Au₈Mg₃Pd in P4̄m2
functional: EAM (force field)
incompressibility: 121 GPa